First-principles data

At the PBEsol level, Cu₂InGaO₄ (P-3m1, No. 164) (+1.5% shear strain between [11-20] and [1-100]) shows an energy relative to the unstrained cell of 0.439 meV/atom and a shear stress of 0.763 GPa.